First-principles data

* CaGeS2 (No. 6): r2SCAN meta-GGA me* 0.29 m₀
* TiInAlZnO6 (No. 146): LDA+U me* 0.67 m₀
* KFr2IBr2 (No. 12): r2SCAN+D3(BJ) me* 0.35 m₀
* In3ScSe6 (No. 146): GGA-PBEsol (remark: doubtful: two programs disagree under PBEsol) me* 0.08 m₀
* AuYSSe (No. 35): GGA-PBEsol (remark: doubtful: the gap is so narrow that the bands may be inverted) me* 0.18 m₀
* GaAuS2 (No. 122): r2SCAN+D4 me* 0.09 m₀
* ScZnAsSe (No. 160): GGA-PBEsol me* 0.18 m₀
* AlLiS2 (No. 115): PBEsol+D3(BJ) me* 0.47 m₀
* NbTa2Cs3O9 (No. 65): GGA-PBEsol me* 0.40 m₀
* ZnP2 (No. 33): r2SCAN meta-GGA me* 0.49 m₀
* SrH2CaO2BrCl (No. 8): GGA-PBEsol me* 0.38 m₀
* ordered CsNa1.5Li0.5As0.5P0.5 (No. 6): GGA-PBEsol me* 0.12 m₀
* VZnAgS3O (No. 1): TASK me* 0.85 m₀
* ordered Ca0.5Sr0.5S0.5Te0.5 (No. 160): GGA-PBEsol me* 0.37 m₀
* ZnHgCdS3 (No. 25): r2SCAN meta-GGA me* 0.12 m₀
* AgBO2 (I-42d): r2SCAN+D4 me* 0.48 m₀
* Ba4Po3S (Pm-3m): MGGAC me* 0.39 m₀
* AlSc2YO6 (No. 146): TASK me* 2.31 m₀
* RbB2NbO6 (No. 148): GGA-PBEsol (remark: doubtful) me* 1.01 m₀
* Ag2BeIBr3 (No. 8): GGA-PBEsol me* 0.27 m₀
* MgLa2GeO6 (C2/m): rVV10 me* 0.74 m₀
* orthorhombic InYO3: r2SCAN meta-GGA me* 0.39 m₀
* InSr2KBr6 (No. 146): GGA-PBEsol me* 0.91 m₀
* Ba2SeH2 (No. 164): GGA-PBEsol me* 0.63 m₀
* AlCdPSe (No. 160): HSE06 hybrid DFT me* 0.15 m₀
* KLiCdO2 (P3m1): optB86b-vdW me* 0.30 m₀
* GaRb3F6 (No. 2): WC me* 0.50 m₀
* InKO2 (No. 33): r2SCAN+rVV10 me* 0.37 m₀
* Sb2O2Se (No. 139): SCAN (remark: doubtful: the gap is so narrow that the bands may be inverted) me* 0.19 m₀
* OsLiF6 (No. 149): r2SCAN meta-GGA (remark: doubtful) me* 7.47 m₀
* In2Ga3P4As (R3m): GGA-PBEsol (remark: doubtful: the gap is so narrow that the bands may be inverted) me* 0.06 m₀
* PdCs2Se2 (No. 71): GGA-PBEsol (remark: doubtful) me* 0.96 m₀